| Compound | System | Theory | Remark | Result |
|---|---|---|---|---|
| a single Mg adatom on Si(111), with one Cl on each top Si atom | - | HSE06+D3(BJ)//r2SCAN+rVV10 | the same calculation in r2SCAN+rVV10 missed its lab check on metal adatoms; the adatom is metastable, as it's lower once it enters or rearranges the surface; the program warned about an electronic state | adsorption energy referenced to the isolated gas-phase atom (negative if bound) -0.882 eV |
| amorphous Ta72Al18C10 | melt-quenched | GGA-PBEsol | a learned potential made the glass | DOS at EF 0.68 states/(eV atom) |